Simulation summary

DFT-PBEsol gives Ag3Ni4Co [P4mm] (+1.5% biaxial strain in the (100) plane) a net spin moment of 0.5 Bohr magnetons per atom.